Task: estimate the RPBE//rev-vdW-DF2 result for CH3C(CH2)N/MoSi2(10-11) (hexagonal phase, Si termination) (remark: the same calculation in rev-vdW-DF2 missed its lab check).
Answer: formation energy (against CH4(g), NH3(g) and H2(g)) 3.44 eV

Task: estimate the r2SCAN on r2SCAN+rVV10 geometries result for a free-standing HfO2 slab (parent phase: tetragonal P42/nmc, orientation: (110), cation layers: 6) (indexed on a 3.6 × 3.6 × 5.2 Å cell, with 2 H2O taken up on each face per 26 Å² cell) (remark: the same calculation in r2SCAN+rVV10 missed its lab check; it may have no barrier to the lower form; the bare film was held to its symmetry; only metastable).
Answer: energy change from the bare film (per H2O taken up, negative if favorable) -1.853 eV

Q: What does PBEsol at r2SCAN's lattice give for B on Si's site next to C on Si's site in α-quartz SiO2 (space group P3221) (charge 0, C1 symmetry, local vibrational mode: the highest of 6, mainly a stretch of O-C) (remark: its lab check passed, but had no case like this)?
A: The harmonic wavenumber is 1701 cm-1.

Task: estimate the LAK on r2SCAN geometries result for an In atom (bonded to 5 O at 2.02 to 2.36 Å) in amorphous In-Ga-Zn oxide (In:Ga:Zn = 5:1:3) (defect-free, quenched sample 3) (remark: such values missed their lab check, which had only other elements; a learned potential made the glass).
Answer: quadrupole coupling C_Q of ¹¹⁵In 201 MHz

Task: estimate the transition-state theory on r2SCAN+rVV10 result for the reaction SiMe3(OMe) → SiMe3* + OMe* (SiMe3(OMe) = methoxytrimethylsilane) on W(110) (clean surface) (1.13 nm² cell, gas at 10 Pa) (remark: this method missed its lab check on sticking probabilities; the product can fall back, so it assumes a further step that takes 1 s; with estimated vibrations).
Answer: log10 of the net rate per site in s⁻¹, ignoring competing reactions (150 °C) 4.3, log10 of the net rate per site in s⁻¹, ignoring competing reactions (250 °C) 3.5, log10 of the net rate per site in s⁻¹, ignoring competing reactions (350 °C) 2.4 and log10 of the net rate per site in s⁻¹, ignoring competing reactions (450 °C) 0.6

Q: What does r2SCAN+rVV10 give for the reaction Cl* + H* → HCl(g) (recombinative desorption) at neighbouring atoms of two dimers in one row (Si-Cl and Si-H) on otherwise clean Si0.75Ge0.25(001)-2×1, strained to the lattice of Si (−1.0%) (2.36 nm² cell) (remark: one random arrangement of the alloy)?
A: The zero-point correction to the reaction energy (to the separated products) is -0.08 eV.

Q: What does r2SCAN on r2SCAN+rVV10 geometries give for a Ru atom (in C5H5Ru; bonded to 5 C, and to N of the surface) of the adsorbed product of the step RuCp2 → Ru(C5H5)* + C5H5* on clean TiN(100) slab (coverage 0.86 per nm²) (remark: the product may have lower forms)?
A: The Bader charge of Ru (ground state) is -0.08 e, the Bader charge of Ru (with the core hole, counting its charge) is -0.32 e and the adsorbate's gain of Bader electrons with the core hole (which overstates the charge transfer) is 1.13.

Task: estimate the BEEF-vdW on rescaled rev-vdW-DF2 geometries result for near-surface diffusion of C deeper into Al/Ni-terminated NiAl(110) (1.4 C atoms/nm², from its most stable site on the surface to that up to 2.15 Å deep) (remark: not checked against measurements).
Answer: overall barrier (without zero-point energy) 0.95 eV

Task: estimate the r²SCAN result for an O atom (bonded to 3 In; 3.13 Å from the defect) at an O vacancy holding one H (charge +1; as H on metal; the missing O was bonded to 4 In; nearest metals In at 2.2 Å, In at 2.2 Å, In at 2.3 Å, In at 2.3 Å and In at 3.4 Å) in a-In–Ga–Zn–O with cation ratio In:Ga:Zn = 10:1:1 (remark: such values missed their lab check; a learned potential made the glass).
Answer: quadrupole coupling C_Q of ¹⁷O 2.54 MHz and field-gradient asymmetry η 0.70

Q: What does ωB97M-V//ωB97X-D3(BJ) give for gaseous W(NtBu)(NMe2)⁻ (anion of: (tert-butylimido)(dimethylamido)tungsten) (remark: a ground state's spin is unsure)?
A: The ground-state spin multiplicity is 3.

Task: estimate the PBE0-D3(BJ)//ωB97X-D3(BJ) result for the gas-phase dissociative electron attachment e⁻ + Ge(NMe2)3 → Ge(NMe2)2 + NMe2⁻ (remark: not checked against measurements).
Answer: thermochemical threshold energy at 0 K 0.66 eV

Q: What does HSE06 on r2SCAN+rVV10 geometries give for an unsupported (100) nanosheet comprising 8 cationic layers of m-Hf0.5Zr0.5O2 (P21/c) (Hf and Zr in alternate planes, bare) (remark: not checked against measurements)?
A: The surface energy (mean of both faces) is 1.71 J/m², the energy relative to the bulk monoclinic (P21/c) phase is 366.9 meV per cation and the magnitude of the difference between its faces' vacuum levels is 0.00 eV.

Task: estimate the transition-state theory on rev-vdW-DF2//r2SCAN+rVV10 result for the etch step ClF3(g) → ClF (near the surface, with no covalent bond to it) + 2 F (together on the site's own Si), with the surface's Si-Si (the named bond) parted (the first reaction of ClF3 near the Si-Si back bond of (*Si)3SiF) on Si(111), with one F on each top Si atom (1.15 nm² cell) (remark: r2SCAN+rVV10 missed its lab check on barriers; a structure isn't fully relaxed; another bond may react more easily).
Answer: log10 of the rate of crossing the barrier in s⁻¹ (from the gas at 1 Torr, per free site, 25 °C) 2.4, log10 of the rate of crossing the barrier in s⁻¹ (from the gas at 1 Torr, per free site, 250 °C) 2.2, log10 of the rate of crossing the barrier in s⁻¹ (from the gas at 1 Torr, per free site, 600 °C) 2.3 and log10 of the rate constant of crossing the barrier in s⁻¹ (from the adsorbed state, 25 °C) 11.5

Task: estimate the transition-state theory on r2SCAN+rVV10 (no better than guessing on published processes) result for the initial uptake of (benzene)(1,3-cyclohexadiene)ruthenium with no inhibitor on bare TiN(100) versus amorphous Si3N4 with 4.3 NH2 and 4.3 NH per nm² (precursor at 10 Pa) (remark: this method missed its lab check on sticking probabilities; first steps on ideal surfaces, not a film's selectivity; one patch of a glass that a learned potential made; the limits are for a further step that takes 1 s or no time; the slab has a lower form; this approach missed its lab check on selectivity; uptake on Si3N4 may be too low; uptake on TiN(100) may be too high).
Answer: lower limit of log10 of the uptake rate on TiN(100) over that on Si3N4 (150 °C) 15.7, lower limit of log10 of the uptake rate on TiN(100) over that on Si3N4 (250 °C) 13.6, lower limit of log10 of the uptake rate on TiN(100) over that on Si3N4 (350 °C) 12.2, upper limit of log10 of the uptake rate on TiN(100) over that on Si3N4 (150 °C) 20.4, upper limit of log10 of the uptake rate on TiN(100) over that on Si3N4 (250 °C) 20.2 and upper limit of log10 of the uptake rate on TiN(100) over that on Si3N4 (350 °C) 19.8

Q: What does HSE06 ΔSCF on r2SCAN geometries give for a Zn atom (neighbours O at 1.91, 2.09 and 2.09 Å; H at 1.60 Å; nearest metal Ga at 2.82 Å; 1.6 Å from the defect) at an O vacancy holding one H (charge -1; as H on metal; the missing O was bonded to 2 In and 1 Zn; nearest metals In at 1.8 Å, In at 1.8 Å, Zn at 2.0 Å, Ga at 3.0 Å and Ga at 3.4 Å) in amorphous InGaZnO4 (cooled at 3 K/ps) (remark: not checked against measurements; a learned potential made the glass; metals trap two of the electrons, and in HSE06 such forms are almost never as stable as charge +1; without the cell's charged background, about 0.2 eV higher per unit of positive charge)?
A: The core-level Zn 2p binding-energy shift (relative to its element's mean in the defect-free film) is 0.22 eV.

Task: estimate the PBEsol result for Si on Al's site in Al (space group Fm-3m) (remark: this method missed its lab check).
Answer: relaxation volume -2.4 Å³, slope of the formation energy with tensile biaxial strain in the (111) plane 14 meV/% and slope of the formation energy with tensile strain under uniaxial stress along [100] 4 meV/%

Task: estimate the B3LYP-D4/C-PCM result for acid hydrolysis of the B–O bond in the B2O3 cluster model B(OH)2-OB(OH)2 by aqueous H3O⁺ (3 further explicit waters, etchant at 1 mol/L, associative path) (remark: this method missed its lab check; probably too high, as the hydronium must stay beside the bond).
Answer: Gibbs energy rise at 25 °C (between the two points that set ωB97M-V's barrier) 58.5 kJ/mol

Task: estimate the r2SCAN+rVV10 result for the etch step PF3(g) → F (on 1 Zr) + PF2 (on 1 O and 2 Zr) (PF3 breaking its P-F bond) on clean monoclinic ZrO2(-111) surface (1.33 nm² cell) (remark: the path starts from an adduct; the saddle covers only a later part of the step).
Answer: zero-point correction to the activation barrier (from the adsorbed state) -0.01 eV

Q: What does r²SCAN give for an H atom (neighbours Zn at 1.61 Å (which has 3 O), Zn at 1.74 Å (4 O), Zn at 1.88 Å (4 O); nearest O at 2.17 and 2.47 Å) at interstitial H (charge 0; as H on metal; nearest metals Zn at 1.6 Å, Zn at 1.7 Å, Zn at 1.9 Å, Zn at 3.2 Å and Zn at 3.2 Å) in a-In–Ga–Zn–O with cation ratio In:Ga:Zn = 2:1:3 (remark: a learned potential made the glass; the structure isn't a minimum in HSE06; this form is never the stable one in HSE06)?
A: The net s spin on the atom (in its PAW sphere) is 0.110 electrons.

Task: estimate the transition-state theory on r2SCAN+rVV10 result for the reaction MoOF3* + H2 → MoHF3(OH)* on amorphous TiO2 with 4.1 OH per nm² plus the O-MoOF3* groups left by O-H* + MoOF4 → O-MoOF3* + HF (1.46 nm² cell, gas at 10 Pa) (remark: not checked against measurements; one patch of a glass that a learned potential made; the reference surface relaxed to a lower form; with estimated vibrations).
Answer: log10 of the prefactor of the reaction from the adsorbed state in s⁻¹ (250 °C) 11.2 and log10 of the rate constant of the reaction from the adsorbed state in s⁻¹ (250 °C) -5.3

Q: What does r2SCAN-D4//ωB97X-D3(BJ) give for the gas-phase dissociative electron attachment e⁻ + VOF3 → VF3 + O⁻ (remark: not checked against measurements)?
A: The thermochemical threshold energy at 0 K is 4.80 eV.

Task: estimate the ωB97M-V//ωB97X-D3(BJ) result for the gas-phase dissociative ionization e⁻ + CuCp(N2) → Cu(N2)⁺ + Cp + 2 e⁻ (remark: not checked against measurements).
Answer: thermochemical threshold energy at 0 K 10.00 eV

Q: What does B2GP-PLYP-D3(BJ)//ωB97X-D3(BJ) give for the gas-phase dissociation Rh(CO)(NO) → Rh(NO) + CO (remark: not checked against measurements)?
A: The bond dissociation energy at 0 K is 1.83 eV.

Task: estimate the RPBE on rescaled r2SCAN geometries result for an isolated [100] wire in vacuum, 0.42 nm in diameter, of SiTi (space group Pnma) (6 atoms per repeat, as Ti3Si3, 300 K, current along the wire) (remark: not checked against measurements; partly reconstructed from the ideal cut; gapped, so only thermal carriers conduct and the value is very unsure).
Answer: ballistic conductance 0.0068 G₀, ballistic conductance per cross-sectional area 0.0038 ×10¹⁵ S/m², ratio to the bulk's ballistic conductance per area 0.0156 and ratio to the bulk's conductivity (at the same constant relaxation time) 0.0058

Task: estimate the RPBE//r2SCAN+rVV10 result for the etch step *RuO2 + *F → RuO2F(g) (the Ru is an adatom, and takes F from the terrace) on Ru(0001) with 4.0 F per nm² on its terrace (1.01 nm² cell) (remark: not checked against measurements).
Answer: reaction energy (to the adsorbed product in its lowest form found) -0.36 eV

Task: estimate the B2GP-PLYP-D3(BJ)//ωB97X-D3(BJ) result for MoF2Cl4 → MoF2Cl3 + Cl (gas phase) (remark: not checked against measurements).
Answer: bond dissociation energy at 0 K 1.72 eV

Q: What does HSE06 on r2SCAN geometries give for heavily doped Si (Fd-3m) with B substituting for 0.781% of the host atoms (3.9×10²⁰ cm⁻³) (periodic array of neutral dopants, at the undoped r2SCAN lattice, no spin-orbit coupling) (remark: this method missed its lab check)?
A: The theoretical change in the band gap on doping (between the host-like band edges) is -0.026 eV.

Task: estimate the PBEsol ΔSCF on r2SCAN geometries result for an O atom (bonded to 1 Hf at 2.06 Å and 3 Ti at 2.12 to 2.19 Å; 1.2 Å outside the electrode's outer plane) in a stack of TiN(111)/monoclinic HfO2(001)/TiN(111) capacitor (remark: atoms' shifts narrowly missed their lab check; one small model of the interface; the shift's zero is unsure by a few tenths of an eV).
Answer: core-level O 1s binding-energy shift (relative to the mean line 3 to 5.5 Å from the metal in the monoclinic HfO2(001)) -0.20 eV, initial-state part of the O 1s shift (relative to the mean line 3 to 5.5 Å from the metal in the monoclinic HfO2(001)) 0.20 eV and final-state (screening) part of the O 1s shift (relative to the mean line 3 to 5.5 Å from the metal in the monoclinic HfO2(001)) -0.40 eV

Task: estimate the rev-vdW-DF2 result for the reaction SiH2* → SiH* + H* on Si/Ti-terminated C54-TiSi2(131) (axes a < b < c) (remark: this method missed its lab check).
Answer: activation barrier from the adsorbed reactant 0.31 eV

Task: estimate the HSE06 (relaxed in HSE06) result for F on O's site in amorphous In-Ga-Zn oxide (In:Ga:Zn = 1:1:2) (at an O site originally bonded to Ga at 1.92 Å, Zn at 1.94 Å, Zn at 2.03 Å, In at 2.20 Å) (remark: a learned potential made the glass; not checked against measurements; one site in one model; the ion has left its site, so it's more like an interstitial near a neutral vacancy; includes a lasting rearrangement of the glass).
Answer: transition level below conduction band (+1/-1) -0.66 eV

Q: What does rev-vdW-DF2//r2SCAN+rVV10 give for the reaction Si2H6(g) → SiH3* + SiH3* (dissociative adsorption) at the two atoms of one dimer (bare Ge and bare Ge) on Si(001)-(2×1):H surface, apart from the reacting sites (2.36 nm² cell) (remark: not checked against measurements)?
A: The adsorption energy before reaction (negative if bound) is -0.39 eV and the reaction energy (from the separated reactants to the product) is -1.96 eV.

Q: What does ωB97X-D3(BJ) give for an intermediate minimum on the potential energy surface for the gas-phase ligand exchange TaBr5 + AlCl3 → TaBr4Cl + AlBrCl2 (singlet, with both the old and the new bonds)?
A: The Ta-Br distance (bond that the reaction breaks) is 2.71 Å, the Ta-Br Mayer bond order (bond that the reaction breaks) is 0.56, the Al-Cl distance (bond that the reaction breaks) is 2.22 Å, the Al-Cl Mayer bond order (bond that the reaction breaks) is 0.75, the Ta-Cl distance (bond that the reaction forms) is 2.58 Å and the Ta-Cl Mayer bond order (bond that the reaction forms) is 0.53.